DFT results

Crystal	Space group	System	Theory	Result
N5O2Zr5	C2/m	-	PBEsol	density of states within about 0.4 eV of the Fermi energy 0.130 states/eV per atom
HfSi2Ta2	P4/mbm	neutral Hf monovacancy (V(Hf)), 30-atom supercell	SCAN+rVV10	density of states within about 0.4 eV of the Fermi energy 0.339 states/eV per atom
BiInMg2	Pmmn	Cd dopant on an In site (Cd(In)), 1 of 8 replaced	WC	density of states within about 0.4 eV of the Fermi energy 0.432 states/eV per atom
Mg5Pd6Sn	P2/m	Au substituting for Pd (next to 7 Mg, 6 Pd and 1 Sn), 1 in 12	HSE06	density of states within about 0.4 eV of the Fermi energy 0.305 states/eV per atom
CaPd4Sb3Sr2	P-4m2	neutral Pd monovacancy (V(Pd)) (site 2 of 3), 30-atom supercell	r2SCAN	density of states within about 0.4 eV of the Fermi energy 0.425 states/eV per atom
Sc4AsTe3	Cmmm	Sb substituting for As, 1 in 4	LDA	density of states within about 0.4 eV of the Fermi energy 0.631 states/eV per atom
AlCTi2	R-3m	neutral Ti on the Al site (Ti(Al)), 28-atom supercell	HSE06	density of states within about 0.4 eV of the Fermi energy 0.430 states/eV per atom
GaHf5Sb3	P63/mcm	Pb dopant on a Sb site (Pb(Sb)), 1 of 12 replaced	MS0	density of states within about 0.4 eV of the Fermi energy 0.404 states/eV per atom
WMo3	Pm-3n	neutral W vacancy, 32-atom cell	BEEF-vdW	density of states within about 0.4 eV of the Fermi energy 0.701 states/eV per atom
ordered Ta0.5Nb0.5Sn2	I4/mcm	-	HSE06	density of states within about 0.4 eV of the Fermi energy 0.439 states/eV per atom
Nb13Ti3	Amm2	Sn dopant on a Nb site (Sn(Nb)) (site 3 of 7), 1 of 26 replaced	r2SCAN	density of states within about 0.4 eV of the Fermi energy 1.321 states/eV per atom
CoIr4Ru4	Imm2	-	PBEsol	density of states within about 0.4 eV of the Fermi energy 0.973 states/eV per atom; enthalpy of mixing ΔH_mix from the I4/mmm end members Ir4Co5 and Ir4Ru5 10.67 meV atom⁻¹
Ge3Zr5	Fmmm	-	HSE06	density of states within about 0.4 eV of the Fermi energy 0.676 states/eV per atom
GaLa2Ni2	Cmmm	neutral Ni on the Ga site (Ni(Ga)), 30-atom supercell	HSE06	density of states within about 0.4 eV of the Fermi energy 0.558 states/eV per atom
ScRh2PtB	P4/mmm	neutral Pt-on-Rh antisite, 30-atom cell	PBEsol	density of states within about 0.4 eV of the Fermi energy 0.361 states/eV per atom
6H-BaFeO3	P63/mmc	Co substituting for Fe (site 2 of 2), 1 in 6	optB88-vdW	density of states within about 0.4 eV of the Fermi energy 0.319 states/eV per atom; DOS spin polarization near EF -22.30 %; net spin magnetic moment per cell 19.04 Bohr magnetons; largest on-site spin moment 3.587 Bohr magnetons
Hf2TaNbO8	Cmm2	neutral O vacancy (site 4 of 4), 24-atom cell	PBEsol	density of states within about 0.4 eV of the Fermi energy 0.362 states/eV per atom
Y8Ru	P-62m	neutral B interstitial, 27-atom cell	HSEsol	density of states within about 0.4 eV of the Fermi energy 0.922 states/eV per atom
sudovikovite (platinum diselenide)	-	Ir dopant on a Pt site (Ir(Pt)), 1 of 18 replaced	rVV10	density of states within about 0.4 eV of the Fermi energy 0.264 states/eV per atom
Al8Ir2Rh	Immm	-	HSE12s	density of states within about 0.4 eV of the Fermi energy 0.191 states/eV per atom
Ba3OsP6Rh3Ru2	F222	-	r²SCAN+SOC	density of states within about 0.4 eV of the Fermi energy 0.359 states/eV per atom; enthalpy of mixing ΔH_mix from the I-4m2 end members BaRuRhP2 and BaOsRhP2 -1.828 meV atom⁻¹
SZr3	Cmcm	P dopant on a S site (P(S)), 1 of 6 replaced	HSEsol	density of states within about 0.4 eV of the Fermi energy 0.457 states/eV per atom
cubic antiperovskite copper palladium nitride	-	-	PBEsol	density of states within about 0.4 eV of the Fermi energy 0.130 states/eV per atom
Si8Ta2Ti3Zr3	Pm	neutral Ti monovacancy (V(Ti)) (site 1 of 3), 32-atom supercell	HSE03	density of states within about 0.4 eV of the Fermi energy 0.352 states/eV per atom